| Formula | Theory | Remark | Thermochemical threshold energy at 0 K [eV] |
|---|---|---|---|
| gas-phase dissociative electron attachment e⁻ + ZnMeCl → ZnCl + CH3⁻ | ωB97M-V//ωB97X-D3(BJ) | not checked against measurements | 3.18 |